## Ag2 Rh1 Zn3 in Cmmm, orthorhombic
r²SCAN results
ħω_p: 5.95 eV
RMS Fermi velocity: 8.67 ×10⁵ m/s
ρ0 × λ: 13.1 ×10⁻¹⁶ Ω m²
lowest plasma frequency ωp: 5.32 eV
maximum plasma frequency: 7.01 eV
product of resistivity and electron mean free path along the most favourable axis: 9.96 ×10⁻¹⁶ Ω m²

## Pt1 Se7 Ta2 in C2/m, monoclinic
r2SCAN+rVV10 results
ħω_p: 0.95 eV
RMS Fermi velocity: 2.77 ×10⁵ m/s
ρ0 × λ: 157 ×10⁻¹⁶ Ω m²
lowest plasma frequency ωp: 0.42 eV
maximum plasma frequency: 1.34 eV
product of resistivity and electron mean free path along the most favourable axis: 85.5 ×10⁻¹⁶ Ω m²

## B1 Co2 Ni1 Sc1 in P4/mmm, tetragonal
r²SCAN results
ħω_p: 1.85 eV
RMS Fermi velocity: 3.65 ×10⁵ m/s
ρ0 × λ: 61.0 ×10⁻¹⁶ Ω m²
lowest plasma frequency ωp: 1.77 eV
maximum plasma frequency: 2.00 eV
product of resistivity and electron mean free path along the most favourable axis: 58.8 ×10⁻¹⁶ Ω m²

## Al3 Cu1 Mg1 in Pnma, orthorhombic
r²SCAN results
ħω_p: 5.33 eV
RMS Fermi velocity: 8.66 ×10⁵ m/s
ρ0 × λ: 15.8 ×10⁻¹⁶ Ω m²
lowest plasma frequency ωp: 4.21 eV
maximum plasma frequency: 6.87 eV
product of resistivity and electron mean free path along the most favourable axis: 9.79 ×10⁻¹⁶ Ω m²

## As2 Bi1 Pd4 Sr1 in P4/mmm, tetragonal
r²SCAN results
ħω_p: 4.47 eV
RMS Fermi velocity: 6.05 ×10⁵ m/s
ρ0 × λ: 15.4 ×10⁻¹⁶ Ω m²
lowest plasma frequency ωp: 3.93 eV
maximum plasma frequency: 4.72 eV
product of resistivity and electron mean free path along the most favourable axis: 13.9 ×10⁻¹⁶ Ω m²

## Ba1 Pd1 Sb1 in P-6m2, hexagonal
r2SCAN+rVV10 results
ħω_p: 4.21 eV
RMS Fermi velocity: 6.10 ×10⁵ m/s
ρ0 × λ: 18.8 ×10⁻¹⁶ Ω m²
lowest plasma frequency ωp: 1.50 eV
maximum plasma frequency: 5.04 eV
product of resistivity and electron mean free path along the most favourable axis: 13.7 ×10⁻¹⁶ Ω m²

## BaZn3 in P63/mmc
r²SCAN results
ħω_p: 3.44 eV
RMS Fermi velocity: 4.91 ×10⁵ m/s
ρ0 × λ: 24.1 ×10⁻¹⁶ Ω m²
lowest plasma frequency ωp: 1.56 eV
maximum plasma frequency: 5.54 eV
product of resistivity and electron mean free path along the most favourable axis: 10.6 ×10⁻¹⁶ Ω m²

## Mg1 N1 Zr3 in Pmmm, orthorhombic
r²SCAN results
ħω_p: 3.24 eV
RMS Fermi velocity: 3.99 ×10⁵ m/s
ρ0 × λ: 20.0 ×10⁻¹⁶ Ω m²
lowest plasma frequency ωp: 2.43 eV
maximum plasma frequency: 4.08 eV
product of resistivity and electron mean free path along the most favourable axis: 13.3 ×10⁻¹⁶ Ω m²

## Ga4 La1 Pt2 Rh1 in R-3m, rhombohedral
r²SCAN results
ħω_p: 4.43 eV
RMS Fermi velocity: 6.53 ×10⁵ m/s
ρ0 × λ: 17.1 ×10⁻¹⁶ Ω m²
lowest plasma frequency ωp: 2.69 eV
maximum plasma frequency: 5.08 eV
product of resistivity and electron mean free path along the most favourable axis: 13.4 ×10⁻¹⁶ Ω m²

## O9 Ra3 Re2 in R-3m, rhombohedral
r²SCAN results
ħω_p: 1.48 eV
RMS Fermi velocity: 2.37 ×10⁵ m/s
ρ0 × λ: 54.5 ×10⁻¹⁶ Ω m²
lowest plasma frequency ωp: 0.72 eV
maximum plasma frequency: 1.74 eV
product of resistivity and electron mean free path along the most favourable axis: 40.1 ×10⁻¹⁶ Ω m²

## Rh2 Sc3 Zn1 in P4/mmm, tetragonal
r²SCAN results
ħω_p: 4.42 eV
RMS Fermi velocity: 5.49 ×10⁵ m/s
ρ0 × λ: 14.7 ×10⁻¹⁶ Ω m²
lowest plasma frequency ωp: 4.39 eV
maximum plasma frequency: 4.48 eV
product of resistivity and electron mean free path along the most favourable axis: 14.5 ×10⁻¹⁶ Ω m²

## V4P2N in Pbam
r²SCAN results
ħω_p: 2.69 eV
RMS Fermi velocity: 2.33 ×10⁵ m/s
ρ0 × λ: 16.8 ×10⁻¹⁶ Ω m²
lowest plasma frequency ωp: 2.57 eV
maximum plasma frequency: 2.79 eV
product of resistivity and electron mean free path along the most favourable axis: 15.0 ×10⁻¹⁶ Ω m²

## Al2 Ni1 Pt3 Y2 in P3m1, trigonal
r²SCAN results
ħω_p: 4.55 eV
RMS Fermi velocity: 5.29 ×10⁵ m/s
ρ0 × λ: 14.0 ×10⁻¹⁶ Ω m²
lowest plasma frequency ωp: 3.68 eV
maximum plasma frequency: 4.93 eV
product of resistivity and electron mean free path along the most favourable axis: 12.2 ×10⁻¹⁶ Ω m²

## Al4 Au2 La1 in Pnma, orthorhombic
r²SCAN results
ħω_p: 3.24 eV
RMS Fermi velocity: 5.49 ×10⁵ m/s
ρ0 × λ: 26.9 ×10⁻¹⁶ Ω m²
lowest plasma frequency ωp: 1.99 eV
maximum plasma frequency: 4.44 eV
product of resistivity and electron mean free path along the most favourable axis: 14.7 ×10⁻¹⁶ Ω m²

## Al1 Cu4 La2 Zn3 in P-4m2, tetragonal
r²SCAN results
ħω_p: 3.75 eV
RMS Fermi velocity: 4.01 ×10⁵ m/s
ρ0 × λ: 15.3 ×10⁻¹⁶ Ω m²
lowest plasma frequency ωp: 3.00 eV
maximum plasma frequency: 4.07 eV
product of resistivity and electron mean free path along the most favourable axis: 12.7 ×10⁻¹⁶ Ω m²

## In1 Mg2 Sc1 in Amm2, orthorhombic
r²SCAN results
ħω_p: 4.04 eV
RMS Fermi velocity: 5.78 ×10⁵ m/s
ρ0 × λ: 18.4 ×10⁻¹⁶ Ω m²
lowest plasma frequency ωp: 3.60 eV
maximum plasma frequency: 4.76 eV
product of resistivity and electron mean free path along the most favourable axis: 14.1 ×10⁻¹⁶ Ω m²